{"compound": "van der Waals bilayer of monolayer GaSe-type AlSe on polar monolayer α-In2Se3-type Ga2Se3", "system": "1×1 on 1×1 cells, the polar layer strained to fit, as the polar layer's dipole switches from away from GaSe-type AlSe to toward it", "method": "rev-vdW-DF2 with spin-orbit coupling", "remark": "not checked against measurements", "change in the mean electrostatic potential at GaSe-type AlSe's atoms relative to the polar layer's [V]": 1.032}